Task: estimate the PBEsol ΔSCF on r2SCAN+rVV10 geometries result for a surface Ru atom (bonded to 9 Ru, and to F of the adsorbate; 0.1 Å above the adsorbate-free surface's top heavy atom; one of 7 alike) beside the adsorbed product of the step MoF6 → MoF5* + F* on bare (0001)-oriented ruthenium surface (surface coverage 0.99 nm⁻²) (remark: its lab check passed, but had no case like this; the product may have lower forms).
Answer: E$_B$(Ru 3d5/2) (E$_F$ = 0, calibrated to one experimental line) 279.80 eV and Ru 3d5/2 chemical shift referenced to the substrate's own Ru 3d5/2 line -0.19 eV

Q: What does PBEsol ΔSCF on r2SCAN+rVV10 geometries give for a surface Ru atom (bonded to 6 Al and 4 Ru, and to Zn of the adsorbate; 0.1 Å above the adsorbate-free surface's top heavy atom; one of 2 alike) beside intact adsorbed ZnMe2 on clean RuAl(110) surface (surface coverage 1.00 nm⁻²) (remark: its lab check passed, but had no case like this; its calibration, in a metal, may not carry over; at best metastable, as a reacted form is lower)?
A: The E$_B$(Ru 3d5/2) (E$_F$ = 0, calibrated to one experimental line) is 278.81 eV.